When the initial uptake of (1,3-cyclohexadiene)(p-cymene)ruthenium after the inhibitor aniline (100 Pa; a full layer wherever it stays) on uncovered Ru(0001) compared with a SiOCH surrogate, methylated amorphous SiO2 carrying 2.8 Si-bound CH3 and 1.4 OH per nm² (precursor gas at 10 Pa) is calculated with transition-state theory on rev-vdW-DF2//r²SCAN+rVV10 (no better than guessing on published processes) (remark: this method missed its lab check on sticking probabilities; first steps on ideal surfaces, not a film's selectivity; one patch of a glass that a learned potential made; the limits are for a further step that takes 1 s or no time; the slab may have a lower form; this approach missed its lab check on selectivity; uptake on Ru(0001) may be too high; uptake on SiOCH is rough), the lower bound on log10 of the ratio of uptake rates, Ru(0001) to SiOCH, at 150 °C is 5.9, the lower bound on log10 of the ratio of uptake rates, Ru(0001) to SiOCH, at 250 °C is 4.9, the lower bound on log10 of the ratio of uptake rates, Ru(0001) to SiOCH, at 350 °C is 4.2, the upper bound on log10 of the uptake-rate ratio, Ru(0001) to SiOCH, at 150 °C is 12.2, the upper bound on log10 of the uptake-rate ratio, Ru(0001) to SiOCH, at 250 °C is 12.5 and the upper bound on log10 of the uptake-rate ratio, Ru(0001) to SiOCH, at 350 °C is 12.7.